Calculated properties

Task: estimate the HSE06-D3(BJ)//r2SCAN+rVV10 result for H2O adsorbed on a full inhibitor layer of pivalic acid (bound by tBuCOOH + OH* → C5H9O2* + H2O; 3.3 per nm²) on a-HfO<sub>2</sub> with a surface OH coverage of 6.7 per nm² (1.19 nm² cell) (remark: r2SCAN+rVV10 missed its lab check on layers' densities and losses; includes a rearrangement of the surface; one patch of a glass that a learned potential made).
Answer: molecular adsorption energy (negative if bound) -0.85 eV

Task: estimate the optB88-vdW//r2SCAN+rVV10 result for dicarbonyl(methylcyclopentadienyl)(nitrosyl)molybdenum adsorbed on a full inhibitor layer of butanethiol (bound by BuSH → C4H9S* + ½ H2; 5.6 per nm²) on bare TiN(100) surface (1.78 nm² cell) (remark: not checked against measurements; the reference layer relaxed to a lower form).
Answer: molecular adsorption energy (negative if bound) -0.59 eV